crystal; theory; specific interface energy γ_i [J/m2]
RuAl contact to Ge(100); r2SCAN meta-GGA; 0.97